We ran DFT (r2SCAN) on Na2UO4 [Cmmm] and found that its nearest-neighbour U–O distance is 1.94 Å and its nearest-neighbour Na–O distance is 2.45 Å. We ran DFT (r2SCAN) on Fe3 Rh4 Ti1 [P4/mmm, #123] and found that its free-carrier plasma energy without interband screening is 3.66 eV, its minimum unscreened plasma energy over polarizations is 3.14 eV, its lowest plasmon frequency is 9.34 eV, its absorptance averaged over the solar spectrum in the opaque limit is 41 %, its visible light transmission (VLT) through a 10 nm film is 10 % and its hyperbolic bandwidth is 0.00 eV. When As1 Ru1 V1 [P6̄2m, #189] is calculated with DFT (r2SCAN), the V/N is 14.6 Å3/atom. When Ag2 Cu1 P1 S4 [I4̄, #82] is calculated with DFT (r2SCAN), the second-order elastic constant C16 is -3.1 GPa.